compound, system, method, remark, result
amorphous SiO2 with 4.1×10¹⁴ OH/cm², "reaction O-[C3H9Si]* + HfCp(NMe2)3 → O-Hf(C5H5)(NMe2)2* + [C3H9Si]NMe2 (HfCp(NMe2)3 = (cyclopentadienyl)tris(dimethylamido)hafnium) at a full inhibitor layer of (dimethylamino)trimethylsilane (bound by SiMe3(NMe2) + H* → SiC3H9* + C2H7N; 2.8 per nm²), less one molecule per cell,, surface cell area 1.45 nm², p = 10 Pa", transition-state theory on rev-vdW-DF2//r2SCAN+rVV10, not checked against measurements; one patch of a glass that a learned potential made; the slab has a lower form; with estimated vibrations, "log10 of the net rate per site in s⁻¹ at 150 °C, ignoring competing reactions -29.5; log10 of the net rate per site in s⁻¹ at 250 °C, ignoring competing reactions -24.6; log10 of the net rate per site in s⁻¹ at 350 °C, ignoring competing reactions -21.3"
"NH2/NH-terminated amorphous Si3N4 (4.3 NH2/nm², 4.3 NH/nm²)", "reaction [C2H3O2]* + Mo(NtBu)2(NMe2)2 → NMe2* + [C2H3O2]Mo(NtBu)2(NMe2) (Mo(NtBu)2(NMe2)2 = bis(tert-butylimido)bis(dimethylamido)molybdenum) at a full inhibitor layer of acetic acid (bound by AcOH + NH2* → C2H3O2* + NH3; 4.3 per nm²), surface cell area 1.16 nm², p = 10 Pa", transition-state theory on HSE06-D3(BJ)//r2SCAN+rVV10, not checked against measurements; an unconfirmed saddle; crowded by its periodic images; its edge-sharing tetrahedra may be unusually reactive; one patch of a glass that a learned potential made; other bonds change too; the slab has a lower form; with estimated vibrations, "log10 of the net rate per site in s⁻¹ at 150 °C, ignoring competing reactions -25.1; log10 of the net rate per site in s⁻¹ at 250 °C, ignoring competing reactions -21.3; log10 of the net rate per site in s⁻¹ at 350 °C, ignoring competing reactions -18.7"
bare Ru(0001), "reaction Ru(EtCp)2 → C14H17Ru* + H* (by C-H scission; Ru(EtCp)2 = bis(ethylcyclopentadienyl)ruthenium) at a full inhibitor layer of aniline (bound by aniline → C6H6N* + ½ H2; 1.9 per nm²), less one molecule per cell,, 1.57 nm² cell, gas at 10 Pa", transition-state theory on optB88-vdW//r2SCAN+rVV10, not checked against measurements; assumes that the H is carried off; with estimated vibrations, "log10 of the net rate per site in s⁻¹ at 150 °C, ignoring competing reactions 4.2; log10 of the net rate per site in s⁻¹ at 250 °C, ignoring competing reactions 4.1; log10 of the net rate per site in s⁻¹ at 350 °C, ignoring competing reactions 4.1"
amorphous HfO2 with 6.7 OH per nm², "reaction EtOH → OEt* + H* (by O-H scission; EtOH = ethanol), 1.19 nm² cell, gas at 10 Pa", transition-state theory on optB88-vdW//r2SCAN+rVV10, "r2SCAN+rVV10 missed its lab check on sticking probabilities; one patch of a glass that a learned potential made; the product can fall back, so it assumes a further step that takes 1 s; with estimated vibrations", "log10 of the net rate per site in s⁻¹ at 150 °C, ignoring competing reactions -1.8; log10 of the net rate per site in s⁻¹ at 250 °C, ignoring competing reactions -3.8; log10 of the net rate per site in s⁻¹ at 350 °C, ignoring competing reactions -5.3; log10 of the net rate per site in s⁻¹ at 450 °C, ignoring competing reactions -6.5"
W(110) (clean surface), "reaction Zr(NMe2)4 → C8H23N4Zr* + H* (by C-H scission; Zr(NMe2)4 = tetrakis(dimethylamido)zirconium) at a full inhibitor layer of bis(dimethylamino)dimethylsilane (bound by SiMe2(NMe2)2 → SiC4H12N* + C2H6N*; 1.3 per nm²), surface cell area 1.48 nm², p = 10 Pa", transition-state theory on rev-vdW-DF2//r2SCAN+rVV10, not checked against measurements; assumes that the H is carried off; other bonds change too; with estimated vibrations, "log10 of the net rate per site in s⁻¹ at 150 °C, ignoring competing reactions -16.8; log10 of the net rate per site in s⁻¹ at 250 °C, ignoring competing reactions -15.0; log10 of the net rate per site in s⁻¹ at 350 °C, ignoring competing reactions -13.7"
amorphous Al2O3 with 7.2 OH per nm², "reaction [C6H5N]H* + Mo(NMe2)4 → [C6H5N]Mo(NMe2)3* + HNMe2 (Mo(NMe2)4 = tetrakis(dimethylamido)molybdenum) at a full inhibitor layer of aniline (bound by aniline + OH* → C6H6N* + H2O; 4.5 per nm²), less one molecule per cell,, 1.11 nm² cell, gas at 10 Pa", transition-state theory on HSE06-D3(BJ)//r2SCAN+rVV10, not checked against measurements; an unconfirmed saddle; its electronic state is in doubt; one patch of a glass that a learned potential made; the separated products may be too high; the slab has a lower form; with estimated vibrations, "log10 of the net rate per site in s⁻¹ at 150 °C, ignoring competing reactions -27.9; log10 of the net rate per site in s⁻¹ at 250 °C, ignoring competing reactions -23.6; log10 of the net rate per site in s⁻¹ at 350 °C, ignoring competing reactions -20.7"
clean TiN (100) facet, "reaction [C5H7O2]* + Mo(NtBu)2(NMe2)2 → NMe2* + [C5H7O2]Mo(NtBu)2(NMe2)* (Mo(NtBu)2(NMe2)2 = bis(tert-butylimido)bis(dimethylamido)molybdenum) at a full inhibitor layer of acetylacetone (enol) (bound by Hacac → C5H7O2* + ½ H2; 3.4 per nm²), less one molecule per cell,, surface cell area 1.78 nm², p = 10 Pa", transition-state theory on r2SCAN+rVV10, not checked against measurements; an unconfirmed saddle; other bonds change too; with estimated vibrations, "log10 of the net rate per site in s⁻¹ at 150 °C, ignoring competing reactions -31.9; log10 of the net rate per site in s⁻¹ at 250 °C, ignoring competing reactions -27.2; log10 of the net rate per site in s⁻¹ at 350 °C, ignoring competing reactions -24.0"